Simulation summary

orthorhombic MoVSe<sub>4</sub> in Pmma, #51, chlorine replacing selenium (next to 1 Mo and 2 V), 6.25% Cl-doped
functional: PBEsol+DMFT
largest paramagnetic-state d-shell local moment at long times: 0.484 μB
largest instantaneous d-shell magnetic moment: 1.904 μB

orthorhombic Cs<sub>2</sub>CaClI<sub>3</sub> in Immm, #71, (100) facet, t<sub>film</sub> = 10.7 Å
functional: HSE
calculated energy band gap: 4.6 eV

Y4SnTe4 in C2/m, (010) surface, 4.3 Å film
functional: r2SCAN+SOC
calculated energy band gap: 0.6 eV

tetragonal ScHf<sub>2</sub>Al<sub>9</sub> in P4/mmm, #123, gallium replacing aluminum (site 4 of 4), 1 out of 36
functional: HISS
N(E) within ~0.4 eV of E<sub>F</sub>: 0.297 states/eV per atom